DFT results

Task: estimate the r²SCAN result for cubic MgCoRhSi (magnesium cobalt rhodium silicide) (F-43m).
Answer: unscreened plasma energy of the conduction electrons 4.33 eV, lowest plasmon energy ħω_pl 18.94 eV, negative of the ratio of the real to the imaginary part of the permittivity at 633 nm 0.03, absorptance averaged over the solar spectrum in the opaque limit 46 %, daylight transmission at 10 nm thickness 27 % and average interband dielectric loss factor ε″ over the 800–2500 nm band 21

Q: What does r²SCAN give for orthorhombic intermetallic Au$_{2}$AlSn$_{2}$ (Cmc2$_{1}$)?
A: The unscreened plasma energy of the conduction electrons is 3.76 eV, the minimum unscreened plasma energy over polarizations is 2.51 eV, the lowest plasmon energy ħω_pl is 13.08 eV, the negative of the ratio of the real to the imaginary part of the permittivity at 633 nm is 0.31, the absorptance averaged over the solar spectrum in the opaque limit is 37 % and the daylight transmission at 10 nm thickness is 21 %.

Q: What does r²SCAN give for tetragonal intermetallic Zr$_{4}$IrAg (P4/mmm)?
A: The unscreened plasma energy of the conduction electrons is 3.51 eV, the minimum unscreened plasma energy over polarizations is 2.30 eV, the lowest plasmon energy ħω_pl is 12.75 eV, the negative of the ratio of the real to the imaginary part of the permittivity at 633 nm is 0.02, the absorptance averaged over the solar spectrum in the opaque limit is 39 % and the daylight transmission at 10 nm thickness is 18 %.

Q: What does r²SCAN give for ScAg6Zn8 (R-3)?
A: The unscreened plasma energy of the conduction electrons is 4.87 eV, the minimum unscreened plasma energy over polarizations is 4.45 eV, the lowest plasmon energy ħω_pl is 10.10 eV, the negative of the ratio of the real to the imaginary part of the permittivity at 633 nm is 0.86, the absorptance averaged over the solar spectrum in the opaque limit is 25 % and the daylight transmission at 10 nm thickness is 20 %.